| Crystal | System | Theory | Remark | Result |
|---|---|---|---|---|
| bare anatase TiO2(101) | surface Ti atom (bonded to 5 O, and to I of the adsorbate; 0.8 Å below the adsorbate-free surface's top heavy atom) beside reacted SiH2I2 (split into H2ISi (on O and Ti) and I (on Ti)), coverage 0.86 per nm² | r2SCAN on r2SCAN+rVV10 geometries | other products may be lower | Q_Bader of Ti (ground state) 2.26 e |
| bare monoclinic HfO2(001) | Ti atom (bonded to 4 Cl, and to O of the surface) of intact adsorbed TiCl4, coverage 0.95 per nm² | r2SCAN on r2SCAN+rVV10 geometries | the surface is metastable, as it has a lower form; at best metastable, as a reacted form is lower | Q_Bader of Ti (ground state) 2.06 e |
| bare CoSi2(111), ending in a Si-Co-Si trilayer | Ti atom (bonded to 4 O, and to Co of the surface) of intact adsorbed Ti(OMe)4, coverage 0.91 per nm² | r2SCAN on r2SCAN+rVV10 geometries | - | Q_Bader of Ti (ground state) 2.02 e; atoms-in-molecules (AIM) charge on Ti with the core vacancy present and its charge counted 1.69 e; increase in the adsorbate's Bader electron population with the core hole (an overestimate of the charge transfer) 1.21 |
| bare (001) surface of C54-TiSi₂ | surface Ti atom (bonded to 8 Si, and to Si and Br of the adsorbate; level with the adsorbate-free surface's top heavy atom; one of 2 alike) beside reacted SiBr4 (split into Br2Si (on Si and Ti) and 2 × Br (on Ti)), coverage 0.64 × 10¹⁴ cm⁻² | r2SCAN on r2SCAN+rVV10 geometries | the thin slab distorts; the surface is metastable, as it has a lower form; other products may be lower | Q_Bader of Ti (ground state) 1.27 e; atoms-in-molecules (AIM) charge on Ti with the core vacancy present and its charge counted 0.86 e; range of initial-state Ti 2p3/2 core-level shifts among like atoms (max − min) 0.11 eV |